B1WC predicts that B4PAsSb2 [Pmm2] (at 6 GPa) has a computed band gap of 0.99 eV.